formula  space group  method  calculated energy band gap [eV]
Ir-Rh-Pt compound Ir<sub>3</sub>RhPt<sub>2</sub>  P3m1, No. 156  DFT-HSE06  0.0